Calculated properties

[r²SCAN+D3(BJ)] C7H7NO3Se [P-1]: formation energy = -0.1 eV per atom
[TPSS] CsReCl6 [R-3m] (remark: doubtful: it includes the strain energy of another functional's geometry): formation energy = -1.0 eV per atom
[DFT-LDA] NiRu4Ge5 [C2/m, no. 12] (remark: doubtful: it includes the strain energy of another functional's geometry): formation energy = -0.2 eV per atom
[GGA-PBEsol] BaNaP [F-43m, no. 216]: formation energy = -0.8 eV per atom
[GGA-PBEsol] SnPbMg2S4 [P2/m, no. 10]: formation energy = -0.9 eV per atom
[DFT-LDA] C14H12N2S4 [P-1, no. 2] (remark: doubtful: it includes the strain energy of another functional's geometry): formation energy = 0.0 eV per atom
[PET-OMAD-S (machine-learned potential)] W2Ge3 [C2/m, no. 12]: formation energy = 0.2 eV per atom
[PET-MAD-S 1.6 (machine-learned potential)] InSnSb [Cm]: formation energy = 0.0 eV per atom
[r²SCAN+rVV10] SnTi2S3Se3 [P3m1, no. 156]: formation energy = -1.1 eV per atom
[PET-OMAD-S (machine-learned potential)] Cu2Cd3Sn [Cmmm]: formation energy = 0.1 eV per atom
[r²SCAN+rVV10] Co6Sn5Al [Cmmm], spins ferromagnetic (remark: doubtful: it includes the strain energy of another functional's geometry): formation energy = 0.1 eV per atom
[r²SCAN] AgZrSi2 [P4/nmm, no. 129]: formation energy = -0.3 eV per atom
[r²SCAN] Mg2IrZnO6 [R3]: formation energy = -1.8 eV per atom
[rev-vdW-DF2] Zr3S2Se2Te2 [P3m1], P3m1 order with 18% unlike pairs: formation energy = -1.2 eV per atom
[r²SCAN] Cs2RbAsF6 [Fm-3m]: formation energy = -2.7 eV per atom
[PET-OMat-S (machine-learned potential)] In2CuAu2Ni [P3m1, no. 156]: formation energy = 0.0 eV per atom